amorphous InGaZnO$_4$, O atom (bonded to 3 In and 1 Zn; 2.43 Å from the defect) at an O vacancy (charge 0; the missing O was bonded to 1 In and 3 Zn; nearest metals In at 1.5 Å, Zn at 2.0 Å, Zn at 2.1 Å, Zn at 2.2 Å and Ga at 3.9 Å) | HSE06 on r2SCAN geometries (remark: such values missed their lab check; a learned potential made the glass) | ¹⁷O quadrupolar coupling constant C_Q: -2.39 MHz